Computed values

## low-density a-InGaZnO₄ (ρ = 5.53 g/cm³), O atom (neighbours Ga at 1.84 Å (which has 4 O), Ga at 1.84 Å (4 O), Zn at 1.93 Å (4 O)), defect-free, quenched sample 3, 1 eV broadening, energy scale calibrated to ZnO's measured peak
r2SCAN with a full core hole results
remark: not checked against measurements; a learned potential made the glass
peak cross-section of the O K-edge absorption (1st of 4 peaks): 1.08 Mb
peak cross-section of the O K-edge absorption (2nd of 4 peaks): 0.81 Mb
peak cross-section of the O K-edge absorption (3rd of 4 peaks): 0.53 Mb
peak cross-section of the O K-edge absorption (4th of 4 peaks): 0.45 Mb

## a-In-Zn-O (cation ratio In:Zn = 1:1), O atom (neighbours In at 2.01 Å (which has 5 O), Zn at 2.08 Å (4 O), In at 2.12 Å (6 O), In at 2.38 Å (6 O)), defect-free, quenched sample 2, 1 eV broadening, energy scale calibrated to ZnO's measured peak
LAK with a full core hole on r2SCAN geometries results
remark: not checked against measurements; a learned potential made the glass
peak cross-section of the O K-edge absorption (1st of 3 peaks): 0.89 Mb
peak cross-section of the O K-edge absorption (2nd of 3 peaks): 0.83 Mb
peak cross-section of the O K-edge absorption (3rd of 3 peaks): 0.37 Mb